Calculated properties

With HSE06, we obtain for NaIn₂MoF₈ (space group C2/m, #12) a maximum absolute local magnetic moment on Mo (atomic-sphere integration) of 1.73 Bohr magnetons. Calculations on Ba2LaRu3O12 (space group C2/m) with HSE06 yield a calculated E_gap of 0.00 eV. With r2SCAN, we obtain for Li₃Mg₂NbO₆ (space group Fddd, #70) an E_form of -2.75 eV/atom. With r2SCAN, we obtain for MgFe₂Rh₄Al (space group P4/mmm, #123) a nearest-neighbour bond length d(Fe–Rh) of 2.58 Å, a nearest-neighbour bond length d(Rh–Al) of 2.58 Å and a nearest-neighbour bond length d(Mg–Rh) of 2.62 Å.